First-principles data

Q: What does DFT-LDA give for AlN (wurtzite), Ca content 8.33% and Hf content 8.33% of cation sites ((0001) film, -1% biaxial strain, one Al40Ca4Hf4N48 SQS) (remark: the same calculation in r2SCAN+rVV10 missed its lab check)?
A: The electronic dielectric constant in the basal plane is 4.93 and the ε∞ parallel to c is 5.20.

Q: What does r2SCAN+rVV10 give for polar orthorhombic (Pca21) ZrO2 with Nb on 12.5% of the cation sites and N on 6.25% of the anion sites (fully relaxed, one Zr28Nb4O60N4 SQS, uniform switching through the tetragonal P4_2/nmc structure) (remark: this method missed its lab check; the tetragonal structure is distorted; real films switch at far lower fields)?
A: The intrinsic coercive field for forward switching, from the steepest slope of the energy path is 9.2 MV/cm and the Ec,int from the path's maximum slope, backward direction is 10.6 MV/cm.

Q: What does BEEF-vdW on rev-vdW-DF2 geometries give for an ordered monolayer of the carboxylic acid C13H26O2 (R-COOH → RCOO* + ½ H2, R = dodecyl) on Ag(111) (clean surface) (3.97 × 10¹⁴ molecules/cm², 2 per cell) (remark: not checked against measurements)?
A: The grafting energy per molecule from the vapour onto the ungrafted surface (favourable when negative) is -0.88 eV and the WF of the uncoated surface is 4.67 eV.

Q: What does binary-encounter-Bethe (BEB) theory on Hartree-Fock orbitals with an ωB97M-V threshold give for gaseous PbS (name: lead monosulfide) (remark: not checked against measurements; too low, as an outer core shell is left out)?
A: The maximum total electron ionization cross section σ_max is 9.34 Å² and the incident electron energy at maximum ionization cross section is 48 eV.

Q: What does ωB97M-V/C-PCM//B3LYP-D4 give for the aqueous SiH(GeH3)2-GeH3 + HF2⁻ reaction (Si–Ge cleavage, SiGe cluster model) (3 extra explicit H2O, [etchant] = 1 M, associative pathway) (remark: this method missed its lab check; the change with temperature is unreliable; rough, as its top isn't a saddle; ωB97M-V's barriers for Ge and SiGe are far above those from measured etch rates)?
A: The log₁₀(k_TST/s⁻¹) per bond (80 °C, [etchant] = 1 M) is -3.1.

Q: What does rev-vdW-DF2 give for the dissociation of CNH2* into NH2* and C* on Si-terminated RhSi(011) (MnP structure, lattice parameters b < a < c) (remark: not checked against measurements)?
A: The reaction energy E_rxn, non-interacting separate adsorbates is 0.05 eV.

Q: What does r2SCAN+rVV10 give for a single layer of 2H-MoS2 in vacuum with two adjacent sulfur atoms missing from the same plane?
A: The ground-state charge for electron chemical potential at midgap is 0.00 e.

Task: estimate the HSE06 on r2SCAN+rVV10 geometries result for an unsupported 3-cation-layer HfO2 (001) slab cleaved from the tetragonal P42/nmc phase (clean slab with symmetry constraints, indexed to a 3.6 × 3.6 × 5.2 Å bulk cell) (remark: not checked against measurements; keeps its phase only while its symmetry is held).
Answer: surface energy per unit area (mean of both faces) 1.29 J/m2, energy difference E − Em (m: bulk monoclinic P21/c phase) 835.9 meV per cation and unsigned vacuum potential jump ΔV_vac between opposite faces 0.00 eV

Q: What does RPBE ΔSCF on r2SCAN+rVV10 geometries give for a surface N atom (bonded to 4 Ta, and to Si of the adsorbate; 0.3 Å above the adsorbate-free surface's top heavy atom) beside intact adsorbed SiMe2(NMe2)2 on structurally distorted (100)-oriented cubic TaN with a bare surface (coverage 0.65 × 10¹⁴ cm⁻²) (remark: its lab check passed, but had no case like this; the thin slab distorts; the surface is metastable, as it has a lower form; partly dissociated, with a bond stretched by over 18%; the slab is probably too thin, so it may be 0.4 eV off)?
A: The N 1s core-level binding energy relative to EF (calibrated against one experimental peak) is 398.12 eV and the ΔEB(N 1s) relative to the substrate line is -0.33 eV.

Q: What does DD-PBE0 on HSE06 geometries give for H in an interstitial position complexed with P incorporated on the N sublattice (H(i)–P(N)) in GaN (charge 0, spin 1/2, about Cs symmetry, nucleus: N with 4 Ga at 1.94 to 1.96 Å, 4.93 Å from the atom with the most spin) (remark: this charge is never the stable one)?
A: The ¹⁴N isotropic hyperfine coupling constant is 14.3 MHz, the nitrogen-14 anisotropic hyperfine parameter (A∥ − a)/2 is 1.91 MHz, the ¹⁴N quadrupole coupling constant e²qQ/h is 0.36 MHz and the Voronoi spin population of the atom is 0.040 electrons.

Q: What does LAK with a full core hole on r2SCAN geometries give for an O atom (of a hydroxyl; neighbours Ga at 1.97 Å (which has 4 O), Zn at 2.00 Å (4 O), Zn at 2.08 Å (4 O); H at 1.013 Å; 1.01 Å from the defect) at interstitial H (charge +1; as a hydroxyl; nearest metals Ga at 2.5 Å, Zn at 2.6 Å, Zn at 2.6 Å, Zn at 2.7 Å and Zn at 2.7 Å) in amorphous InGaZnO_x (In/Ga/Zn molar ratio 1/3/2) (broadened by 1 eV, energy scale aligned to the experimental peak of ZnO) (remark: such values missed their lab check; a learned potential made the glass)?
A: The rising-edge energy at 0.25 Mb in the O K-edge absorption spectrum is 533.98 eV, the normalized first moment of the O K-edge XAS spectrum over 528–548 eV is 539.77 eV, the O K-edge XAS peak position (1st of 2 peaks) is 536.1 eV and the position of the 2nd of 2 oxygen K-edge absorption peaks is 539.2 eV.

Q: What does ωB97M-V//ωB97X-D3(BJ) give for the gas-phase reaction e + AsCl3 → AsCl2 + Cl⁺ + 2e (remark: not checked against measurements)?
A: The thermodynamic energy threshold E_thr at 0 K is 16.13 eV.

Q: What does rev-vdW-DF2//r2SCAN+rVV10 give for the reaction HF(g) → F(surface) + 1/2 H2(g) on initially unpassivated, dimerized silicon (100) in the buckled p(2×2) structure, after adsorbing 5.1 fluorine atoms per nm² (1.18 nm² slab cell) (remark: r2SCAN+rVV10 missed its lab check on metals)?
A: The coverage-averaged reaction energy, 0 → this coverage is -1.88 eV.

Task: estimate the transition-state theory on rev-vdW-DF2//r2SCAN+rVV10 result for the reaction [C6H4N3]H* + Hf(NMe2)4 → [C6H4N3]Hf(NMe2)3* + HNMe2 (Hf(NMe2)4 = tetrakis(dimethylamido)hafnium) at a full inhibitor layer of benzotriazole (bound by benzotriazole → C6H5N3*; 1.9 per nm²) on bare (0001) face of ruthenium (1.57 nm² surface unit cell, gas-phase pressure of 10 Pa) (remark: not checked against measurements; a higher saddle may lie on the way; with estimated vibrations).
Answer: log10(r_net / s⁻¹) per site at 150 °C, competing reactions neglected 1.1, log10(r_net / s⁻¹) per site at 250 °C, competing reactions neglected -0.4 and log10(r_net / s⁻¹) per site at 350 °C, competing reactions neglected -1.4

Q: What does DD-PBE0 give for O interstitial in amorphous InGaZnO4 (cooling rate 270 K/ps) (at a site where it rests at charge 0 as a peroxide ion, with O bonded to Ga at 2.05 Å, and O bonded to Zn at 1.98 Å, In at 2.28 Å, In at 2.29 Å, Fermi level at the conduction band minimum, against ½O2) (remark: a learned potential made the glass; not checked against measurements, and a related check on crystals missed; one site in one model)?
A: The formation energy of the defect in the 0 charge state is 1.37 eV.

Task: estimate the ωB97M(2)//PBE0-D3(BJ) result for the gas-phase reaction TiMe4 + NH3 → TiMe3(NH2) + CH4 (remark: not checked against measurements).
Answer: molar enthalpy of reaction, Δ_rH_m, at 298 K -115.6 kJ/mol